Calculated properties

1. CrSnO2 (space group R-3m), F substituting for O, 1 in 14: r2SCAN+rVV10 spin polarization near the Fermi level 7.21 %, total magnetization of the cell 20.77 μ_B, highest spin moment of any atom 2.635 μ_B
2. Cu2CdSiS3Te (space group Cm), Bi substituting for S (site 1 of 2), 1 in 12: PBEsol+D3(BJ) (remark: doubtful) total magnetization of the cell 0.001 μ_B, highest spin moment of any atom 0.000 μ_B